DFT results

crystal	system	theory	remark	IIR per cell (E ⊥ surface) [km/mol]
α-cristobalite SiO2(101) with 4.9 single silanols per nm²	band of the antisymmetric deformation of CH3 bonded to Si (4 modes per cell) at the reacting site after the step O-H* + SiMe3(OMe) → O-SiMe2(OMe)* + CH4, 1.6 nm² cell	DFT (PBEsol)	not checked against measurements; the product may have lower forms	7.1